Calculated properties

According to DFT (r2SCAN), Nb2CuAcO7 (P4/mmm, no. 123) has a ρ_calc of 5.42 g/cm^3, a decomposition energy ΔE_d (compound minus competing phases) of 48 meV atom⁻¹ and an E_coh of 6.45 eV/atom.
As measured, BiYTe3 (Bi2Te2S type, R-3m) has a density of 6.7 g/cm³ (X-ray density). According to r2SCAN+rVV10, BiYTe3 (R-3m, no. 166) has a ρ_calc of 6.46 g/cm^3, a decomposition energy ΔE_d (compound minus competing phases) of 43 meV atom⁻¹ and an E_coh of 3.82 eV/atom.
Experimentally, LaAl2 (Fd-3m) has a density of 4.74 g/cm³ (X-ray density). According to DFT (r2SCAN), LaAl2 (I41/amd) has a ρ_calc of 4.15 g/cm^3, a decomposition energy ΔE_d (compound minus competing phases) of 38 meV atom⁻¹, an E_coh of 4.21 eV/atom and an electronic density of states at the Fermi level N(E_F) of 0.71 per eV per atom.
At the DFT-PBE level, TaMnBa2O6 (I4/mmm, no. 139) shows a ρ_calc of 7.31 g/cm^3, a decomposition energy ΔE_d (compound minus competing phases) of 7 meV atom⁻¹ and an E_coh of 6.14 eV/atom.
According to DFT (r2SCAN), Hf2Te (P63/mmc, no. 194) has a ρ_calc of 11.41 g/cm^3, a decomposition energy ΔE_d (compound minus competing phases) of 85 meV atom⁻¹, an E_coh of 5.49 eV/atom and an electronic density of states at the Fermi level N(E_F) of 0.35 per eV per atom.
According to DFT (r2SCAN), CaY2O4 (Cmcm) has a ρ_calc of 4.74 g/cm^3, a decomposition energy ΔE_d (compound minus competing phases) of 74 meV atom⁻¹ and an E_coh of 6.71 eV/atom.
According to DFT (r2SCAN), CsBS2 (I4/mcm, no. 140) (treated as non-magnetic) has a ρ_calc of 2.57 g/cm^3 and an E_coh of 4.18 eV/atom.
At the DFT (r2SCAN) level, Sc2Ti2B5C (Cmcm) shows a ρ_calc of 4.05 g/cm^3, a decomposition energy ΔE_d (compound minus competing phases) of 54 meV atom⁻¹, an E_coh of 6.51 eV/atom and an electronic density of states at the Fermi level N(E_F) of 0.17 per eV per atom.
At the DFT (r2SCAN) level, FeInO3 (R3m) shows a ρ_calc of 6.18 g/cm^3, a decomposition energy ΔE_d (compound minus competing phases) of 24 meV atom⁻¹ and an E_coh of 4.86 eV/atom.
According to DFT (r2SCAN), Li2Ca3Si2B12 (I4/mmm) has a ρ_calc of 2.23 g/cm^3, a decomposition energy ΔE_d (compound minus competing phases) of 37 meV atom⁻¹, an E_coh of 5.32 eV/atom and an electronic density of states at the Fermi level N(E_F) of 0.16 per eV per atom.
According to r2SCAN+rVV10, K2AsH (Cmcm, no. 63) has a ρ_calc of 2.08 g/cm^3, a decomposition energy ΔE_d (compound minus competing phases) of -31 meV atom⁻¹ and an E_coh of 2.29 eV/atom.
According to DFT (r2SCAN), Mn7Ti6H2 (C2, no. 5) has a ρ_calc of 5.68 g/cm^3, an E_coh of 3.86 eV/atom and an electronic density of states at the Fermi level N(E_F) of 0.64 per eV per atom.
At the DFT (r2SCAN) level, MnNi4Sn (F-43m) shows a ρ_calc of 8.90 g/cm^3, an E_coh of 4.29 eV/atom and an electronic density of states at the Fermi level N(E_F) of 0.91 per eV per atom.
According to r2SCAN+U, MnGeO4 (I41md) has a ρ_calc of 5.70 g/cm^3 and a decomposition energy ΔE_d (compound minus competing phases) of 1 meV atom⁻¹.
At the r2SCAN+D4 level, Bi2O2S (Amm2, no. 38) shows a ρ_calc of 8.44 g/cm^3 and a decomposition energy ΔE_d (compound minus competing phases) of 53 meV atom⁻¹.
According to r2SCAN+rVV10, CuGaBr4 (P-42c) has a ρ_calc of 4.49 g/cm^3, a decomposition energy ΔE_d (compound minus competing phases) of -27 meV atom⁻¹ and an E_coh of 2.94 eV/atom.
In experiments on MoTl2KF6 (Fm-3m), the density is 6 g/cm³ (elpasolite, powder). According to DFT-PBE, MoTl2KF6 (Fm-3m, no. 225) has a ρ_calc of 5.60 g/cm^3, a decomposition energy ΔE_d (compound minus competing phases) of 26 meV atom⁻¹ and an E_coh of 4.01 eV/atom.
At the r2SCAN+U level, RuNiKO4 (P21/m, no. 11) shows a ρ_calc of 4.47 g/cm^3 and an electronic density of states at the Fermi level N(E_F) of 0.06 per eV per atom.
At the r2SCAN+rVV10 level, Rb2Sb3 (Fmmm, no. 69) shows a ρ_calc of 4.29 g/cm^3, a decomposition energy ΔE_d (compound minus competing phases) of 13 meV atom⁻¹ and an E_coh of 2.46 eV/atom.
At the DFT (r2SCAN) level, GdPdAu6 (Fm-3m) shows a ρ_calc of 16.23 g/cm^3, a decomposition energy ΔE_d (compound minus competing phases) of 132 meV atom⁻¹, an E_coh of 3.86 eV/atom and an electronic density of states at the Fermi level N(E_F) of 0.48 per eV per atom.
According to HSEsol, PtCs2Sb2 (Cmcm, no. 63) has a ρ_calc of 5.84 g/cm^3.
At the DFT-PBE level, SnMnNaS4 (P2/m, no. 10) shows a ρ_calc of 3.45 g/cm^3, a decomposition energy ΔE_d (compound minus competing phases) of 34 meV atom⁻¹, an E_coh of 3.56 eV/atom and an electronic density of states at the Fermi level N(E_F) of 0.30 per eV per atom.
At the DFT-PBE level, AuHoSi (P63mc, no. 186) shows a ρ_calc of 10.59 g/cm^3, a decomposition energy ΔE_d (compound minus competing phases) of -63 meV atom⁻¹ and an electronic density of states at the Fermi level N(E_F) of 0.38 per eV per atom.
According to DFT (LDA), ZrCl (P-3m1, no. 164) has a ρ_calc of 5.04 g/cm^3 and an electronic density of states at the Fermi level N(E_F) of 0.68 per eV per atom.
At the DFT-PBE level, Ti3SnB (Pm-3m) shows a ρ_calc of 5.63 g/cm^3, a decomposition energy ΔE_d (compound minus competing phases) of 53 meV atom⁻¹, an E_coh of 5.54 eV/atom and an electronic density of states at the Fermi level N(E_F) of 0.70 per eV per atom.
At the DFT-PBE level, LaCeAsTe (P21/m) shows a ρ_calc of 6.46 g/cm^3, a decomposition energy ΔE_d (compound minus competing phases) of -25 meV atom⁻¹, an E_coh of 5.03 eV/atom and an electronic density of states at the Fermi level N(E_F) of 1.61 per eV per atom.
At the r2SCAN+rVV10 level, K4Te3 (P4/mmm, no. 123) shows a ρ_calc of 3.12 g/cm^3, a decomposition energy ΔE_d (compound minus competing phases) of 141 meV atom⁻¹, an E_coh of 2.57 eV/atom and an electronic density of states at the Fermi level N(E_F) of 0.11 per eV per atom.
According to DFT (r2SCAN), PtZr2 (Pnma, no. 62) (treated as non-magnetic) has a ρ_calc of 10.01 g/cm^3, an E_coh of 6.50 eV/atom and an electronic density of states at the Fermi level N(E_F) of 0.772 per eV per atom.
At the DFT (r2SCAN) level, NbTaCu6S8 (F-43m, no. 216) shows a ρ_calc of 4.58 g/cm^3, a decomposition energy ΔE_d (compound minus competing phases) of 0 meV atom⁻¹ and an E_coh of 4.56 eV/atom.
Measurements on Ca3AlN3 (monoclinic, P21/c) find a density of 2.993 g/cm³ (single crystal, calculated from X-ray cell). According to DFT-PBE, Ca3AlN3 (C2/m) has a ρ_calc of 3.04 g/cm^3, a decomposition energy ΔE_d (compound minus competing phases) of 35 meV atom⁻¹ and an E_coh of 4.53 eV/atom.
At the DFT-PBE level, MoGd2O6 (Ccce, no. 68) shows a ρ_calc of 6.83 g/cm^3, a decomposition energy ΔE_d (compound minus competing phases) of -17 meV atom⁻¹ and an E_coh of 6.50 eV/atom.
According to DFT (r2SCAN), Ga2Au4Sc3 (Amm2, no. 38) has a ρ_calc of 10.67 g/cm^3, a decomposition energy ΔE_d (compound minus competing phases) of 36 meV atom⁻¹, an E_coh of 4.29 eV/atom and an electronic density of states at the Fermi level N(E_F) of 0.56 per eV per atom.